Calculated properties

According to PBEsol, Bi₃InN₄ in #47 has a density ρ of 10.65 g cm⁻³, an average distance from each atom to its closest neighbor of 2.437 Å, an a-axis length of 3.506 Å, a unit-cell parameter b of 5.022 Å, a lattice parameter c of 7.068 Å and a Bi-site bond length averaged over the 6 nearest neighbours of 2.526 Å.